DFT results

cadmium(II) iodide, nanosheet, +2% biaxial strain in its plane by DFT-LDA -> EA 4.07 eV
GeYSbTe4, nanosheet by DFT-LDA (remark: doubtful) -> EA 5.54 eV
tin monoselenide, nanosheet, on the lattice of GeSe by DFT (PBEsol) -> EA 3.22 eV
Al4TeSe2S, nanosheet, +6% biaxial strain in its plane by DFT-LDA (remark: doubtful) -> EA 4.51 eV
ScSbSeTe2, nanosheet, -1.2% biaxial strain in its plane by DFT (PBEsol) (remark: doubtful) -> EA 4.78 eV
molybdenum disulphide, nanosheet, on the lattice of MoSe2 by DFT (PBE) -> EA 4.90 eV
W3S5Te, nanosheet by r²SCAN+rVV10 (remark: doubtful) -> EA 3.40 eV
chromium trichloride, nanosheet, on the lattice of CrBr3 by DFT (PBE) -> EA 5.44 eV
ordered In0.75Ga0.25S, nanosheet, +0.5% biaxial strain in its plane by PBE+D3 (remark: doubtful) -> EA 4.32 eV
SnGeSeTe, sheet, +1.6% uniaxial strain along a shortest lattice vector by rSCAN (remark: doubtful) -> EA 3.26 eV
lead monoxide, nanosheet by DFT (PBEsol) -> EA 2.14 eV
indium monoselenide, nanosheet, +0.5% biaxial strain in its plane by r²SCAN+D4 -> EA 4.28 eV